| Crystal | Space group | System | Functional | Remark | Result |
|---|---|---|---|---|---|
| gaseous Bi(OMe)3 | - | name: trimethoxobismuth | G0W0@ωB97X-D3(BJ)//ωB97X-D3(BJ) | not checked against measurements | binding energy of occupied level 8 (counted from the highest, with levels of like energy grouped) 15.7 eV; binding energy of occupied level 9 (counted from the highest, with levels of like energy grouped) 18.9 eV; binding energy of occupied level 10 (counted from the highest, with levels of like energy grouped) 21.6 eV; binding energy of occupied level 11 (counted from the highest, with levels of like energy grouped) 22.2 eV; binding energy of occupied level 12 (counted from the highest, with levels of like energy grouped) 29.7 eV; binding energy of occupied level 13 (counted from the highest, with levels of like energy grouped) 30.4 eV |
| alpha-quartz SiO2 | No. 154 | complex of S substituting for O and an O vacancy, charge +1, spin 1/2, about C1 symmetry, nucleus: O with 2 Si at 1.61 to 1.63 Å, 1.63 Å from the atom with the most spin | r²SCAN on HSE06 geometries | this charge is never the stable one; in a test radical the isotropic part was over 25% off the all-electron value | isotropic ¹⁷O hyperfine coupling a -39.2 MHz; axial ¹⁷O hyperfine coupling b (A∥ = a + 2b) -12.0 MHz |
| reaction MoCp2Cl* → MoCp2* + Cl* on Mo(110) | - | - | r²SCAN+rVV10//rev-vdW-DF2 | the same calculation in rev-vdW-DF2 missed its lab check; an adsorbate's ring lies on the surface, and has nearly left its metal | activation barrier from the adsorbed reactant 0.18 eV |
| individual Sr atom on a free-standing 1H-MoSe2 monolayer in which O occupies one Se site of the upper Se plane | - | adatom site after deposition from below | r²SCAN+rVV10 | this method missed its lab check | height above the sheet's mid-plane -3.96 Å |
| bare wurtzite ZnO(10-10) | - | surface Zn atom (bonded to 3 O, and to F of the adsorbate; 0.1 Å above the adsorbate-free surface's top heavy atom; Zn-O 1.93 to 2.06 Å, Zn-adsorbate F 1.86 Å; one of 2 alike) beside reacted NF3 (split into FN (on O) and 2 × F (on Zn)), coverage 0.75 per nm² | PBEsol ΔSCF on r²SCAN+rVV10 geometries | its lab check passed, but had no case like this; its calibration, in a metal, may not carry over; other products may be lower | core-level Zn 2p3/2 binding energy (from the vacuum level of the adsorbate-free surface, calibrated to one measured line) 1026.23 eV |
| trigonal Ta2N | No. 162 | vacancy-mediated Pt diffusion, substitutional on the Ta site, paired with V_Ta | optB86b-vdW on r²SCAN geometries | the same calculation in r2SCAN missed its lab check | activation energy of diffusion at a fixed vacancy concentration 3.02 eV |
| zinc-blende GaP | F-43m | Cu on Ga's site, net spin 2 μB at charge 0 and 1 μB at charge -1 | r2SCAN | from an extrapolated curve; such barriers missed their lab check, and real ones can be far lower | classical capture barrier from the configuration-coordinate curves (hole capture at charge -1) 0.15 eV |
| amorphous In-Ga-Zn oxide (In:Ga:Zn = 2:3:1) | - | O atom (neighbours Ga at 1.86 Å (which has 3 O), Ga at 1.90 Å (4 O), In at 2.48 Å (5 O); 3.23 Å from the defect) at an O vacancy holding one H (charge 0; as H on metal; the missing O was bonded to 1 In, 2 Ga and 1 Zn; nearest metals Ga at 1.9 Å, Zn at 2.1 Å, Ga at 2.5 Å, In at 2.7 Å and Ga at 3.3 Å) | LAK on r²SCAN geometries | a learned potential made the glass; it may ionize in a larger cell; this form is never the stable one in HSE06 | net s spin on the atom (in its PAW sphere) 0.011 electrons; net p spin on the atom (in its PAW sphere) 0.070 electrons |
| (CH3)2NNH2* → CH3N(CH2)NH2* + H* step on an Rh(111) slab with 2.5 Me-amd per nm² already adsorbed | - | 1.57 nm² cell, Me-amd: N,N'-dimethylacetamidinate | harmonic transition-state theory on RPBE//rev-vdW-DF2 | may be too fast, as any rise to the separated fragments isn't counted; the reactant is unbound in this method, so this means little | log10 of the forward rate constant in s⁻¹ (200 °C) 6.6; log10 of the forward rate constant in s⁻¹ (300 °C) 7.7; log10 of the forward rate constant in s⁻¹ (400 °C) 8.5 |
| hydroxylated In2O3 (bixbyite) (111), 3.4 bridging OH/nm^2 | - | reaction OH* + tBuOH → OtBu* + H2O (surface group's replacement), 1.78 nm² surface cell | HSE06-D3(BJ)//r²SCAN+rVV10 | not checked against measurements; the barrier may be largely the molecule's release from another site; the product isn't quite the equation's | activation barrier (from the adsorbed state) 0.28 eV; transition-state energy (relative to the separated reactants) -1.06 eV; reverse barrier (from the adsorbed products) 0.00 eV; overall barrier (largest rise from any state to a later one, desorption included) 0.94 eV |
| Ga2O3 (amorphous) | - | O atom (bonded to 3 Ga; 2.69 Å from the defect) (the higher in coupling of 2 such) at an O vacancy holding one H (charge +1; as H on metal; the missing O was bonded to 3 Ga; nearest metals Ga at 2.0 Å, Ga at 2.0 Å, Ga at 2.2 Å, Ga at 3.1 Å and Ga at 3.3 Å) | r2SCAN | such values missed their lab check; a learned potential made the glass | quadrupole coupling C_Q of ¹⁷O 6.26 MHz; field-gradient asymmetry η 0.49 |
| rock-salt MgO supercell with 4 of its 16 Mg atoms replaced by Be | - | one quasi-random cell, (001) film clamped to the lattice of NbN, space group P1, pseudocubic axes a ≤ b | PBEsol | the same calculation in r2SCAN+rVV10 missed its lab check; the rock-salt cell is far from its ideal form; the film keeps a shear from its dopants' order; r2SCAN+rVV10 missed a lab check of how strain shifts anatase's soft mode | soft-mode frequency along a 190 cm-1; soft-mode frequency along b 140 cm-1; soft-mode frequency along c 360 cm-1; soft-mode share of the ionic permittivity along b 0.35; soft-mode share of the ionic permittivity along c 0.06 |